Calculated properties

Formula; Space group; Case; Theory; Calculated maximum gap around the Fermi energy [eV]; Calculated E_gap (HOMO-LUMO) [eV]
Sr2Cu2ZrSe5; C2/m; neutral Se_i center, 30-atom cell; DFT-HSE06; 1.158; 1.158
InGa2As3; P-4m2; -; DFT-HSE06; 0.809; 0.809